## Ni7Au2 (P-31m), neutral Au vacancy, 27-atom cell, Au-rich
PBEsol results
formation enthalpy: 0.5 eV

## monoclinic Al6CuPd5 (No. 10), neutral point defect O_{i}, 24 atoms per supercell
r²SCAN results
density of states N(E) averaged over approximately EF ± 0.4 eV: 0.245 states/eV per atom

## Nb3Au (Pm-3n), As substituting for Nb, 1 in 24
r²SCAN results
lattice parameter a: 5.217 Å
⟨d⟩ from the doped site to its 14 NNs: 3.044 Å
ΔV_atom/V_atom: -0.029 %

## tetragonal Al5Cu3NiCo(110) slab (No. 99), 6.2 Å thick film
PBEsol results
magnetic moment per atom: 0.0 μB per atom